Computed values

- MgBe₂P₂ (P3̄m1), -1.6% [112̄0] uniaxial strain: LDA lowest optical phonon at the zone centre (negative if imaginary) 162.3 cm⁻¹, mean electronic relative permittivity 9.706, long-wavelength refractive index (mean over directions) 3.115
- In5GaAs6 (Pm): PET-OMAD-S (machine-learned potential) lowest optical phonon at the zone centre (negative if imaginary) 38.02 cm⁻¹
- RbO₃Cl (P2₁/m), at the lattice parameters of KO₃Cl: PBEsol lowest optical phonon at the zone centre (negative if imaginary) 39.22 cm⁻¹, mean electronic relative permittivity 2.445, long-wavelength refractive index (mean over directions) 1.564 [observed: unstrained RbO3Cl (R3m): refractive index = 1.572 (at 589 nm, in the basal plane)]
- Ge2SSe (R-3m): rev-vdW-DF2 lowest optical phonon at the zone centre (negative if imaginary) -107.6 cm⁻¹